{"formula": "gaseous IrCp(PF3)", "case": "name: (cyclopentadienyl)(trifluorophosphine)iridium", "xc": "PBE0-D3(BJ)//ωB97X-D3(BJ)", "remark": "not checked against measurements", "anion vertical electron detachment energy (VEDE) [eV]": 2.09}
{"formula": "free-standing (10-11) film of 3 cation layers cut from hexagonal (P-3m1) La2O3", "case": "hkl relative to a 3.9 Å × 3.9 Å × 6.1 Å cell, unpassivated", "xc": "r2SCAN+rVV10", "remark": "not checked against measurements; the film left that phase as it relaxed, and what it became depends on the search", "⟨dM–O⟩ for μ_3-O at the lower-E_vac surface [angstrom]": 2.35, "Bader charge averaged over O sites bound to 3 cations on the face of lower vacuum level [e]": -1.37, "⟨dM–O⟩ for μ_4-O at the lower-E_vac surface [angstrom]": 2.45, "Bader charge averaged over O sites bound to 4 cations on the face of lower vacuum level [e]": -1.35}
{"formula": "the gas-phase ion-pair formation e⁻ + MeNH2 → CH2NH2⁺ + H⁻ + e⁻", "case": "parent molecule: methylamine", "xc": "ωB97M-V//ωB97X-D3(BJ)", "remark": "not checked against measurements", "thermochemical reaction threshold ΔE(0 K) [eV]": 9.37}
{"formula": "OH-terminated α-cristobalite SiO2(101), 4.9 single SiOH/nm²", "case": "reaction O-SiMe2(NMe2)* + H → O-SiMe2* + HNMe2 (ligand's removal by a hydrogen atom; following O-H* + SiMe2(NMe2)2 → O-SiMe2(NMe2)* + HNMe2; the grafted Si is bonded to one O of the surface), 1.63 nm² surface cell", "xc": "r2SCAN+rVV10", "remark": "the saddle covers only part of the step", "ZPE correction to the activation barrier, relative to the adsorbed state [eV]": 0.09, "ΔZPE of the transition state relative to the separated reactants [eV]": 0.12}
{"formula": "amorphous InGaZnO_x (In/Ga/Zn molar ratio 5/1/3)", "case": "O atom (bonded to 2 In and 1 Ga; 3.41 Å from the defect) at interstitial H (charge +1; as a hydroxyl; nearest metals Zn at 2.2 Å, Ga at 2.4 Å, In at 2.5 Å, In at 2.8 Å and In at 2.9 Å)", "xc": "DFT-r2SCAN", "remark": "such values missed their lab check; a learned potential made the glass", "C_Q (e²qQ/h) of ¹⁷O [MHz]": 4.82, "EFG asymmetry parameter η": 0.19}
{"formula": "free-standing (0001) film of 6 cation layers cut from layered hexagonal (P63/mmc) ZnO", "case": "hkl relative to a 3.4 Å × 3.4 Å × 4.4 Å cell, unpassivated", "xc": "HSE06 on r2SCAN+rVV10 geometries", "remark": "not checked against measurements; the k-mesh can miss a band edge", "electron affinity (EA) based on the bulk conduction band edge, averaged over the top and bottom surfaces [eV]": 3.66}
{"formula": "the reaction BH3* + F* → BH2* + HF* on Rh(111)", "xc": "r2SCAN+rVV10//rev-vdW-DF2", "remark": "not checked against measurements; the slab's lower magnetic state isn't used", "ΔrE for separately adsorbed species [eV]": 0.35}
{"formula": "nickel monoaluminide (NiAl)", "sg": "No. 221", "case": "off-center substitutional O at the Al site", "xc": "DFT-r2SCAN", "relaxation volume V_rel calculated with a supercell of 216 lattice sites [Å^3]": 0.8, "distance from the point-defect atom to the closest aluminum atom [angstrom]": 1.78, "Δr(O), displacement of the defect atom from the site centre [angstrom]": 1.27}
{"formula": "amorphous InGaZnO4", "case": "Ga atom (bonded to 5 O; to 4 O without the defect; 2.41 Å from the defect) at interstitial H (charge +1; as a hydroxyl; nearest metals Ga at 2.4 Å, In at 2.6 Å, Ga at 2.8 Å, Ga at 2.9 Å and Zn at 3.0 Å)", "xc": "HSE06 on r2SCAN geometries", "remark": "such values missed their lab check; a learned potential made the glass; includes a lasting rearrangement of the glass", "⁷¹Ga quadrupolar coupling constant C_Q [MHz]": 23.2}
{"formula": "a free-standing (110) film of 6 cation layers cut from tetragonal (P42/nmc) HfO2", "case": "indexed on a 3.6 × 3.6 × 5.2 Å cell, with 1 HF taken up on each face per 26 Å² cell", "xc": "HSE06 on r2SCAN+rVV10 geometries", "remark": "not checked against measurements", "parent-crystal ΔE vs. bulk monoclinic (P21/c) [meV per cation]": 154.7}
{"formula": "(001)-oriented TiO2/GeO2 superlattice in the rutile structure", "case": "fully relaxed C2/m cell, repeat of 5 + 1 cation layers, referred to ideal rutile axes, a no longer than b", "xc": "DFT (LDA)", "remark": "the same calculation in r2SCAN+rVV10 missed its lab check; undoped rutile TiO2 comes out much too soft", "soft-mode frequency ωs in the a direction [cm^-1]": 81, "soft-mode wavenumber along b [cm^-1]": 81, "c-axis soft-mode frequency [cm^-1]": 111, "relative contribution of the soft mode to the lattice dielectric constant along a": 0.20, "b-axis soft-mode contribution normalized to the b-axis ionic dielectric constant": 0.20, "relative weight of the soft mode in the phonon part of the permittivity (E ∥ c)": 0.55}
{"formula": "a-Si3N4", "case": "reaction Si-N + HCl → Si-Cl + H-N of one molecule with one Si-N bond, single reaction site picked for a low TS: breaking bond 1.65 Å, first shell of attacked Si 4 N, first shell of leaving N 3 Si, angles to the bond at leaving atom 118° and 132°", "xc": "rev-vdW-DF2 on r2SCAN+rVV10 geometries", "remark": "the same calculation in r2SCAN+rVV10 missed its lab check on reaction energies; a learned potential made the glass; the molecule falls apart with no barrier; the attacked bond doesn't fully break", "energy change on reaction, starting from the free gas and the gas-free glass (negative when favoured) [eV]": 0.02}
{"formula": "an isolated pair of neutral Ta and Ir atoms", "case": "lowest electronic state found, relative to the separate atoms", "xc": "scalar-relativistic PBE0", "remark": "not checked against measurements", "interaction potential at an internuclear distance of 1 Å [eV]": 276.6}
{"formula": "amorphous InGaZnO_x (In/Ga/Zn molar ratio 4/2/3)", "case": "O atom (bonded to 1 In and 3 Zn; 2.43 Å from the defect) at an O vacancy holding one H (charge +1; as H on metal; the missing O was bonded to 3 In; nearest metals In at 2.0 Å, In at 2.5 Å, Zn at 2.8 Å, In at 2.9 Å and In at 3.3 Å)", "xc": "DFT-r2SCAN", "remark": "such values missed their lab check; a learned potential made the glass", "C_Q (e²qQ/h) of ¹⁷O [MHz]": 3.38, "EFG asymmetry parameter η": 0.87}
{"formula": "CuAl", "sg": "No. 12", "case": "Cu self-interstitial, interstitial void site, not a split interstitial, lowest-energy configuration found, cell setting with β = 125°", "xc": "RPBE + dilute-defect thermodynamics", "remark": "not checked against measurements", "effective formation energy at 300 °C in the stoichiometric crystal [eV]": 0.47, "E_f^eff (300 °C, 0.2 at.% excess Al) [eV]": 0.73, "E_f^eff (300 °C, 0.2 at.% excess Cu) [eV]": 0.30}
{"formula": "ruthenium (Ru)", "sg": "No. 194", "case": "Ru-site Sn at an ⟨a⟩ edge dislocation of the prismatic slip system, Burgers vector b = 1/3⟨11-20⟩, dislocation line ∥ [0001], glide plane (1-100), defect spacing along the line 8.5 Å", "xc": "DFT-PBEsol", "dNN(Sn) in the bulk [angstrom]": 2.7, "Löwdin charge of Sn in the bulk [e]": -0.26}